First-principles data

Within LAK on r²SCAN geometries, 3.0×10²¹ cm⁻³ Al-doped SiC (polytype 4H, P63mc, C-site dopant fraction 6.25%) (periodic array of neutral dopants, site beside 4 Si (hexagonal), at the undoped r2SCAN lattice, site symmetry 3m, no spin-orbit coupling) (remark: not checked against measurements; another form is close in energy, and other methods may prefer it) is found to have a calculated mean energy of the lowest minority-spin impurity band in the gap (above the valence band edge) of 0.60 eV, a calculated bottom of the lowest minority-spin impurity band in the gap (above the valence band edge) of -0.04 eV, a calculated top of the lowest minority-spin impurity band in the gap (above the valence band edge) of 1.15 eV, an electron occupation of the lowest spin-down (minority) impurity band in the gap of 100 %, a share on Al of the lowest minority-spin impurity band in the gap of 20 % and a contribution from atoms neighbouring the Al impurity to the lowest-lying minority-spin defect band in the gap of 35 %.